amorphous SiO2 with 4.1 OH per nm², reaction [C7H17NO2Si]H* + Ru(EtCp)2 → [C7H17NO2Si]Ru(EtCp)* + EtCpH (Ru(EtCp)2 = bis(ethylcyclopentadienyl)ruthenium) at a full inhibitor layer of (3-aminopropyl)triethoxysilane (bound by APTES + H* → SiC7H18NO2* + C2H6O; 1.4 per nm²), 1.45 nm² cell, gas at 10 Pa; transition-state theory on HSE06-D3(BJ)//r2SCAN+rVV10 (remark: not checked against measurements; an unconfirmed saddle; one patch of a glass that a learned potential made; the separated products may be too high; the slab has a lower form; with estimated vibrations); log10 of the net turnover frequency in s⁻¹ at 150 °C, neglecting competing reactions -29.2; log10 of the net turnover frequency in s⁻¹ at 250 °C, neglecting competing reactions -23.4; log10 of the net turnover frequency in s⁻¹ at 350 °C, neglecting competing reactions -19.7